Calculations on garnet-type Li3Nd3W2O12 with DFT (r2SCAN) yield a rms displacement along one axis at 298 K (Li) of 0.096 Å, a rms displacement along one axis at 298 K (Nd) of 0.068 Å, a rms displacement along one axis at 298 K (W) of 0.062 Å and a rms displacement along one axis at 298 K (O) of 0.077 Å. With DFT (r2SCAN), we obtain for Sr2LuNbO6 double perovskite a rms displacement along one axis at 298 K (Sr) of 0.087 Å, a rms displacement along one axis at 298 K (Lu) of 0.061 Å, a rms displacement along one axis at 298 K (Nb) of 0.057 Å and a rms displacement along one axis at 298 K (O) of 0.090 Å.